Computed values

α-SnO (P4/nmm)
functional: r2SCAN+rVV10
shear modulus: 30 GPa
Young's modulus: 74 GPa

cryolite-type sodium hexafluoroindate
functional: r2SCAN
bulk modulus: 46 GPa

Y2W2C3(10-1) (C2/m)
functional: r2SCAN
surface energy: 2.33 J/m2

Ag2MnSnS4 (I-4)
functional: HSE06, on the structure from r2SCAN
electronic permittivity: 5.82

CaAg2Te2 (P-3m1)
functional: r2SCAN
density: 6.15 g/cm³
energy above competing phases: 16 meV/atom
cohesive energy: 3.29 eV/atom

Ge3Te4 (R-3m)
functional: r2SCAN+D4
bulk modulus: 36 GPa

BaLaSmCuO5 (Cmmm)
functional: HSE06
remark: 4f levels left out
calculated band gap: 3.35 eV

Ag2CdSiTe2Se2(100) (C2)
functional: r2SCAN+rVV10
remark: may be polar
surface energy: 0.80 J/m2

TiP-type zirconium monoarsenide(10-11) (P63/mmc)
functional: r2SCAN
surface energy: 1.35 J/m2

Ti3Si(210) (P42/n)
functional: PBEsol
work function: 3.98 eV

Y3Mg2Ru (Cmmm)
functional: phonons alone in r2SCAN, at 300 K
mean free path of electrons at 300 K in r2SCAN, with any correction for spin-orbit coupling: 8.6 nm
phonon-limited resistivity at 300 K in r2SCAN, with any correction for spin-orbit coupling: 35.75 μΩ cm

Ho2NiSi (Amm2), spin-orbit: if heavy
functional: anisotropic Eliashberg theory in r2SCAN
superconducting temperature by anisotropic Eliashberg theory in r2SCAN, with any correction for spin-orbit coupling: 0.1 K

TaAl2 (Pnma)
functional: the Boltzmann equation for a metal (on r2SCAN's electron-phonon coupling, with PBEsol's spin-orbit correction)
mean free path of electrons at 300 K in r2SCAN, with any correction for spin-orbit coupling: 6.7 nm
phonon-limited resistivity at 300 K in r2SCAN, with any correction for spin-orbit coupling: 28.31 μΩ cm
resistivity at 300 K of a square wire 8 nm wide in r2SCAN, with any correction for spin-orbit coupling: 41.4 μΩ cm
Drude lifetime of the electrons at 300 K in r2SCAN, with any correction for spin-orbit coupling: 12.0 fs
ratio of the highest to the lowest resistivity by direction: 1.82
phonon-limited resistivity at 300 K along the best direction: 23.01 μΩ cm

EuGd2Te4 (P2/m)
functional: r2SCAN
energy of formation: -1.74 eV/atom

PdAs3 (Im-3)
functional: r2SCAN
net moment: 0.00 μB/atom

CeNiTeO6 (P42nm)
functional: Boltzmann equation in r2SCAN+U
remark: without scattering by spins
ratio of the best direction's lattice thermal conductivity to the worst's at 300 K by the Boltzmann equation in r2SCAN+U: 1.20
lattice thermal conductivity in its worst direction at 300 K by the Boltzmann equation in r2SCAN+U: 3.43 W/(m K)
mean lattice thermal conductivity at 300 K by the Boltzmann equation in r2SCAN+U: 3.90 W/(m K)

Bi3Mo2SbO12 (P1)
functional: r2SCAN
energy of formation: -1.73 eV/atom

KNaEuNbO5 (P4/nmm)
functional: r2SCAN
remark: the magnetic order is undecided
largest atomic moment: 6.04 μB
magnetisation: 0.53 T
lead of parallel spins over the best other order: -4 meV per magnetic atom

GdSbTe3 (R3m)
functional: Boltzmann equation in r2SCAN+rVV10
share of the lattice thermal conductivity that is tunnelling between modes at 300 K by the Boltzmann equation in r2SCAN: 3.00 %
mean width of the phonons, as a share of their frequency, at 300 K by the Boltzmann equation in r2SCAN: 1.60 %

Sb5Se5S2 (C2/m)
functional: r2SCAN+rVV10
energy of formation: -0.20 eV/atom

YWN3 (C2/c)
functional: r2SCAN
density: 6.88 g/cm³
energy above competing phases: 16 meV/atom
cohesive energy: 6.49 eV/atom

Ru3Os (P63/mmc)
functional: G0W0 from r2SCAN
lifetime of electrons at 2 eV by G0W0: 5.7 fs
inelastic mean free path of electrons at 2 eV by G0W0: 2.11 nm
inelastic mean free path of electrons at 5 eV by G0W0: 1.9 nm
lifetime of holes at 2 eV by G0W0: 9.4 fs
inelastic mean free path of holes at 2 eV by G0W0: 3.8 nm

In3GaP4 (P-43m)
functional: strained cells' levels (r2SCAN, without spin-orbit coupling)
holes' deformation potential: 1.9 eV

Sr4Rh (Cmce)
functional: r2SCAN+rVV10
energy of formation: -0.14 eV/atom